Computed values

Task: estimate the r2SCAN result for MnFe3(10-10) surface (space group P63/mmc) (top layer MnFe, then 2 Fe).
Answer: tensile surface stress averaged over directions 2.0 N/m

Task: estimate the r2SCAN result for TiGeSi(001) surface (space group Cmcm) (top layer a half-occupied layer of TiGeSi, then TiGeSi).
Answer: tensile surface stress averaged over directions 2.4 N/m

Q: What does r2SCAN+rVV10 give for ordered Sb2Se2.25S0.75(012) surface (space group P-1) (top layer SeS, then 4 Sb)?
A: The tensile surface stress averaged over directions is 0.1 N/m.

Q: What does r2SCAN give for Ba3Co(CN)3(10-10) surface (space group P63/m) (top layer N, then Ba)?
A: The tensile surface stress averaged over directions is 0.5 N/m.